DFT results

NbCo2Zn (No. 123)
functional: r2SCAN
EFG tensor eigenvalue Vzz for Nb: -2.41 ×10²¹ V/m²
quadrupole asymmetry parameter for niobium: 0.46
abs(CQ) for Nb: 18.6 MHz
Nb NQR frequency ν_NQR (highest line): 3.05 MHz
EFG tensor eigenvalue Vzz for Co: -3.91 ×10²¹ V/m²
quadrupole asymmetry parameter for cobalt: 0.46

Sr2Ag2Al (No. 43)
functional: r2SCAN
EFG tensor eigenvalue Vzz for Al: -0.77 ×10²¹ V/m²
quadrupole asymmetry parameter for aluminum: 0.86
abs(CQ) for Al: 2.74 MHz
Al NQR frequency ν_NQR (highest line): 0.743 MHz

RbLiAmO3 (No. 63)
functional: r2SCAN
EFG tensor eigenvalue Vzz for Rb: 5.29 ×10²¹ V/m²
quadrupole asymmetry parameter for rubidium: 0.11
abs(CQ) for Rb: 17.1 MHz
Rb NQR frequency ν_NQR (highest line): 8.55 MHz
EFG tensor eigenvalue Vzz for Li: 0.13 ×10²¹ V/m²
quadrupole asymmetry parameter for lithium: 0.63

Rb3Bi2PuS6 (C2/m)
functional: r2SCAN+rVV10
EFG tensor eigenvalue Vzz for Bi: -2.39 ×10²¹ V/m²
quadrupole asymmetry parameter for bismuth: 0.01
abs(CQ) for Bi: 24.3 MHz
Bi NQR frequency ν_NQR (highest line): 4.06 MHz